Calculated properties

K2NiF4-type Ba2SnO4 (+1% axial strain along [001] at fixed cross-section) was studied in G0W0+BSE, where its refractive index at 589 nm including excitonic effects equals 2.081.

Within r²SCAN, Li2SrPbBi2 intermetallic (P-3m1) is found to have an effective mass of electrons of 0.08 m0.

Within PBEsol, Ba2SrSc intermetallic (F-43m) is found to have a density of states within about 0.2 eV of the Fermi energy of 1.475 states/eV per atom, a Fermi velocity averaged over the Fermi surface of 1.829 10⁵ m/s, a G_VRH of 10.12 GPa, a VRH Young's modulus of 24.86 GPa, a C11 of 22.09 GPa and a C12 of 11.84 GPa.

Ru3Rh2Pt (P3m1) was studied in PBEsol, where its C33 equals 595.5 GPa, its C44 equals 151.6 GPa, its intraband plasma frequency ω_p (isotropic average) equals 7.434 eV, its ω_p (basal plane) equals 8.179 eV, its free-carrier plasma energy in the c direction equals 5.656 eV and its mean ρ_0 × λ over crystal directions equals 4.903 10⁻¹⁶ Ω m².